rev-vdW-DF2 with HSE06 band edges predicts that the Ta_i defect in boron nitride in F-43m (with the pure elements as reservoirs) (remark: a lower state may be missing; not converged with the cell's size; not checked against measurements) has a formation energy with Fermi level in mid gap of 19.17 eV and a most stable charge with Fermi level in mid gap of 1 e. r2SCAN with HSE06 band edges predicts that the Ti_i defect in ScAl7N8 in Cm (an ordered alloy, with the pure elements as reservoirs) (remark: a lower state may be missing; not checked against measurements) has a formation energy with Fermi level in mid gap of 3.72 eV and a most stable charge with Fermi level in mid gap of 2 e.